Calculated properties

| crystal | symmetry | method | D(E) averaged from about 0.4 eV below to about 0.4 eV above E_F [states/eV per atom] |
|---|---|---|---|
| zirconium niobium carbide (ZrNb5C5) | P-1 | BEEF-vdW | 0.389 |